First-principles data

HISS gives a (110)-oriented film of RhCo (about 9 Å thick ({100} on the underlying cubic axes), with Ni for the outermost Co) a magnetic moment per atom of 1.48 μB/atom.
DFT-HSE06 predicts that Li3NdBi2 (P-3m1, no. 164) has a magnetic moment per atom of 0.56 μB/atom.
r²SCAN+D4 gives the (001) surface of NaCuF3 (Pnma) (8.1 Å film) a magnetic moment per atom of 0.20 μB/atom.
DFT-PBEsol gives YMnVSi2(100) (I-4m2, no. 119) (7.6 Å film) (remark: doubtful) a magnetic moment per atom of 0.09 μB/atom.
HSE12s gives Fe4CoGa (P4/mmm, no. 123) a magnetic moment per atom of 2.37 μB/atom.
DFT-r2SCAN gives Nb2MoCo(110) (P4/mmm, no. 123) (8.9 Å film) a magnetic moment per atom of 0.28 μB/atom.
HISS gives a (010)-oriented film of Fe2P2O7 (iron(II) diphosphate) (about 12 Å thick, with Sn for the outermost Fe) a magnetic moment per atom of 0.48 μB/atom.
DFT-HSE06 gives the (100) surface of CoPt3Ni2 (C2/m) (6.5 Å film) a magnetic moment per atom of 0.99 μB/atom.
r²SCAN+rVV10 gives CrGaS3 (Cmc21) a magnetic moment per atom of 0.60 μB/atom.
DFT (LDA) predicts that ScFeAl2(110) (P4/mmm, no. 123) (8.3 Å film) has a magnetic moment per atom of 0.50 μB/atom.
PBEsol+SOC predicts that CrRu2(010) (Pnma, no. 62) (4.0 Å film) has a magnetic moment per atom of 0.37 μB/atom.
HSEsol predicts that Ti2WCo3Ge3(010) (Amm2, no. 38) (20.9 Å film) has a magnetic moment per atom of 0.44 μB/atom.
r²SCAN+rVV10 predicts that Rh4Co(110) (I4/m, no. 87) (4.2 Å film) has a magnetic moment per atom of 1.51 μB/atom.
DFT (LDA) predicts that the (010) surface of MnB4 (manganese tetraboride) (Pnnm, no. 58) (8.0 Å film) has a magnetic moment per atom of 0.00 μB/atom.
DFT-r2SCAN predicts that VCr2Pt8(001) (Immm, no. 71) (11.5 Å film) has a magnetic moment per atom of 0.63 μB/atom.
DFT-r2SCAN predicts that NbMnRuIr(110) (F-43m, no. 216) (4.4 Å film) has a magnetic moment per atom of 1.07 μB/atom.